1. clinopyroxene ZnSiO3 (space group C2/c): hybrid DFT (HSE06) calculated smallest direct gap 5.70 eV